## isolated Au adatom on Ta(110) under 3% biaxial tensile strain
r2SCAN+rVV10 results
remark: the program warned about an electronic state
adatom–Ta bond length (shortest) at the lowest-barrier diffusion transition state: 2.63 Å
Δz from the clean surface's topmost atom, at the saddle point of the hop with the lowest activation energy: 2.08 Å
q_Bader at the saddle point of the easiest hop: -0.74 e
unsigned Hirshfeld spin moment of the adatom in the transition state for the easiest hop: 0.00 μB